Computed values

compound & space group & case & method & remark & result \\
\hline
beta-Li3PO4 & Pmn21 & at 600 K & r2SCAN & - & lattice component of thermal conductivity (κl) 7.3 W m-1 K-1; isotopically pure κph 7.3 W m-1 K-1; polycrystalline lattice thermal conductivity (100 nm grain size) 5.7 W m-1 K-1; lattice thermal diffusivity 1.9 mm²/s; CV 3.76 MJ/(m³ K); heat-capacity-weighted anharmonic linewidth (% of frequency) 2.9 \\
MgV₂O₆ & C2/c & evaluated at temperature T = 600 K & r2SCAN & - & lattice component of thermal conductivity (κl) 2.0 W m-1 K-1; isotopically pure κph 2.0 W m-1 K-1; polycrystalline lattice thermal conductivity (100 nm grain size) 1.9 W m-1 K-1; lattice thermal diffusivity 0.72 mm²/s; CV 2.75 MJ/(m³ K); heat-capacity-weighted anharmonic linewidth (% of frequency) 6.7 \\
CaVSi₂O₆ & C2/c & evaluated at temperature T = 300 K & r2SCAN+U & - & a-axis lattice thermal conductivity 7.2 W m-1 K-1; phonon thermal conductivity along b 6.2 W m-1 K-1; κph ∥ c 11 W m-1 K-1 \\
Na₃SbO₄ & P2/c & evaluated at temperature T = 600 K & r2SCAN & - & a-axis lattice thermal conductivity 1.8 W m-1 K-1; phonon thermal conductivity along b 1.5 W m-1 K-1; κph ∥ c 2.1 W m-1 K-1 \\
K2CoF4 & C2/m & at 300 K & r2SCAN+U & - & lattice component of thermal conductivity (κl) 2.0 W m-1 K-1; isotopically pure κph 2.0 W m-1 K-1; polycrystalline lattice thermal conductivity (100 nm grain size) 1.7 W m-1 K-1; lattice thermal diffusivity 0.80 mm²/s; CV 2.44 MJ/(m³ K); heat-capacity-weighted anharmonic linewidth (% of frequency) 7.2 \\
ilmenite-type ZnGeO₃ & R3̄ & evaluated at temperature T = 600 K & r2SCAN & - & lattice component of thermal conductivity (κl) 4.6 W m-1 K-1; isotopically pure κph 4.6 W m-1 K-1; polycrystalline lattice thermal conductivity (100 nm grain size) 3.7 W m-1 K-1; lattice thermal diffusivity 1.2 mm²/s; CV 3.85 MJ/(m³ K); heat-capacity-weighted anharmonic linewidth (% of frequency) 4.1 \\
Ga₂Ti₇O₆ & C2/m & evaluated at temperature T = 600 K & r2SCAN & metallic, and in good metals electrons carry most of the heat; by r2SCAN, their part is 6.8 W/(m K) at 300 K; the lattice part leaves out scattering by electrons, so may be too high & lattice component of thermal conductivity (κl) 5.1 W m-1 K-1; isotopically pure κph 5.1 W m-1 K-1; polycrystalline lattice thermal conductivity (100 nm grain size) 3.9 W m-1 K-1; lattice thermal diffusivity 1.5 mm²/s; CV 3.30 MJ/(m³ K); heat-capacity-weighted anharmonic linewidth (% of frequency) 1.9 \\
NaAl(PO₄)F & C2/c & evaluated at temperature T = 300 K & r2SCAN & - & a-axis lattice thermal conductivity 5.6 W m-1 K-1; phonon thermal conductivity along b 5.8 W m-1 K-1; κph ∥ c 5.1 W m-1 K-1 \\
Pd3(AsO4)2 & P-1 & at 600 K & r2SCAN & - & lattice component of thermal conductivity (κl) 4.5 W m-1 K-1; isotopically pure κph 4.5 W m-1 K-1; polycrystalline lattice thermal conductivity (100 nm grain size) 3.3 W m-1 K-1; lattice thermal diffusivity 1.7 mm²/s; CV 2.65 MJ/(m³ K); heat-capacity-weighted anharmonic linewidth (% of frequency) 4.0 \\
hexagonal LaBr3 & P63/m & at 300 K & r2SCAN+rVV10 & - & lattice component of thermal conductivity (κl) 1.7 W m-1 K-1; isotopically pure κph 1.8 W m-1 K-1; polycrystalline lattice thermal conductivity (100 nm grain size) 1.4 W m-1 K-1; lattice thermal diffusivity 1.3 mm²/s; CV 1.30 MJ/(m³ K); heat-capacity-weighted anharmonic linewidth (% of frequency) 2.3 \\
RbInTe₂ & I4/mcm & evaluated at temperature T = 300 K & r2SCAN+rVV10 & - & lattice component of thermal conductivity (κl) 1.5 W m-1 K-1; isotopically pure κph 1.5 W m-1 K-1; polycrystalline lattice thermal conductivity (100 nm grain size) 1.1 W m-1 K-1; lattice thermal diffusivity 1.3 mm²/s; CV 1.13 MJ/(m³ K); heat-capacity-weighted anharmonic linewidth (% of frequency) 2.1 \\
brannerite-type CdV2O6 & C2/m & at 300 K & r2SCAN & - & lattice component of thermal conductivity (κl) 4.4 W m-1 K-1; isotopically pure κph 4.4 W m-1 K-1; polycrystalline lattice thermal conductivity (100 nm grain size) 3.7 W m-1 K-1; lattice thermal diffusivity 1.7 mm²/s; CV 2.57 MJ/(m³ K); heat-capacity-weighted anharmonic linewidth (% of frequency) 3.1 \\